First-principles data

HSE06-D3(BJ) run on alpha-cristobalite SiO2 (101) surface carrying 4.9 × 10¹⁴ single silanols/cm², band of the O-H stretch of weakly hydrogen-bonded OH bonded to Hf and Si (one mode per cell) at the reacting site after the step O-HfBr3* + H2S → O-HfBr2(SH)* + HBr (earlier: HfBr4 binds at O-H and loses Br as HBr), 1.6 nm² cell (remark: not checked against measurements; the product may have lower forms) finished: out-of-plane IR intensity per cell = 1.8 km/mol